Simulation summary

Within HSE06 hybrid DFT, the Mg$_{\mathrm{B}}$-Be$_{\mathrm{B}}$ complex in c-BN (charge -1, spin 1/2, about Cs symmetry, nucleus: N with 4 B at 1.54 to 1.57 Å, 2.31 Å from the atom with the most spin, mean of 2 alike) is found to have a ¹⁴N HFC principal value A$_{ii}$ (lowest in magnitude) of 3.02 MHz, a ¹⁴N HFC principal value A$_{ii}$ (second largest in magnitude) of 3.18 MHz, a ¹⁴N hyperfine A-tensor eigenvalue with the largest absolute value of 14.2 MHz and a part of the ¹⁴N hyperfine constant a$_{iso}$ due to core-electron spin polarization of -3.48 MHz.